According to DFT-r2SCAN, ThTi2O6 in C2/m has an elastic tensor component C11 of 244 GPa, an elastic tensor component C12 of 106 GPa, an elastic tensor component C13 of 123 GPa, an elastic tensor component C22 of 311 GPa, an elastic tensor component C23 of 106 GPa and an elastic tensor component C33 of 235 GPa.

At the DFT-r2SCAN level, Y3Au4Zn2 in Amm2 shows an elastic tensor component C44 of 32.6 GPa, an elastic tensor component C55 of 37.5 GPa and an elastic tensor component C66 of 39.2 GPa.

According to r2SCAN+rVV10, C12H12BIN8Pb in P-1 has an elastic tensor component C45 of -0.3 GPa, an elastic tensor component C46 of 0.1 GPa and an elastic tensor component C56 of 0.3 GPa.

According to DFT-r2SCAN, MgRh2Ga2 in #127 has an elastic tensor component C11 of 189 GPa, an elastic tensor component C12 of 181 GPa, an elastic tensor component C13 of 89.5 GPa, an elastic tensor component C33 of 325 GPa, an elastic tensor component C44 of 78.9 GPa and an elastic tensor component C66 of 39.2 GPa.

At the DFT-r2SCAN level, beta-TaON in P21/c shows an elastic tensor component C11 of 474 GPa, an elastic tensor component C12 of 195 GPa, an elastic tensor component C13 of 162 GPa, an elastic tensor component C22 of 570 GPa, an elastic tensor component C23 of 192 GPa and an elastic tensor component C33 of 504 GPa.

According to r2SCAN+U, KBaMnO4 in #62 has an elastic tensor component C11 of 89.1 GPa, an elastic tensor component C12 of 36.5 GPa, an elastic tensor component C13 of 39.3 GPa, an elastic tensor component C22 of 87.0 GPa, an elastic tensor component C23 of 32.9 GPa and an elastic tensor component C33 of 91.1 GPa.

At the DFT-r2SCAN level, ordered Mg0.25Cd0.5Zn0.25O in #74 shows an elastic tensor component C11 of 260 GPa, an elastic tensor component C12 of 104 GPa, an elastic tensor component C13 of 117 GPa, an elastic tensor component C22 of 251 GPa, an elastic tensor component C23 of 133 GPa and an elastic tensor component C33 of 230 GPa.

At the r2SCAN+rVV10 level, La4Sb2AsS in #10 shows an elastic tensor component C11 of 114 GPa, an elastic tensor component C12 of 35.7 GPa, an elastic tensor component C13 of 50.0 GPa, an elastic tensor component C22 of 114 GPa, an elastic tensor component C23 of 49.8 GPa and an elastic tensor component C33 of 99.4 GPa.